Computed values

Compound & Space group & Theory & Lowest zone-center optical phonon frequency (negative if imaginary) [1/cm] \\
\hline
VNi2 & I4/mmm & PET-OMat-S (machine-learned potential) & 204.9 \\